O4 Si1 Ti1 (space group P-42₁m)
functional: rigid-ion Morse (force field)
volume: 9.4 Å³ per atom

Ru1 Se1 Te1 (space group Pmn2₁)
functional: WC
hole mass (harmonic mean over directions): 0.501 m_e

Hg2 S1 Se1 (space group R-3m)
functional: BLYP
remark: doubtful: it includes the strain energy of another functional's geometry
energy relative to the Amm2 structure: -80.13 meV/atom

tetragonal WSi₂ (space group I4/mmm), uniaxial [100] strain of -1%
functional: LAK
computed band gap: 0.00 eV
measured: WSi2 (hexagonal, P6222): band gap 0.4 eV (film, thermal gap from intrinsic region above 800 K, metastable phase, sheet resistivity vs temperature)